Computed values

At the DFT-r2SCAN level, SrCaMgAl7 (space group P-4m2) (at 8 GPa) shows a volume change of -10.77 %. According to DFT-PBEsol, Pt3Co3Ni4 (space group P3m1, No. 156) has a D(E) averaged from about 0.2 eV below to about 0.2 eV above EF of 1.411 states/eV per atom, a spin polarization P close to the Fermi level of -71.11 % and a largest local spin magnetic moment μ_spin of 1.802 Bohr magnetons. According to DFT-PBEsol, ZrPtNi3Pd (space group Cc, No. 9) has a D(E) averaged from about 0.4 eV below to about 0.4 eV above EF of 1.051 states/eV per atom and a relative energy vs. R3m ordering of -3.320 meV/atom. According to DFT-r2SCAN, Hf3ZrO8 (space group P-4m2) (-3% biaxial strain in the (001) plane) has an out-of-plane strain normal to (001) of 1.570 %.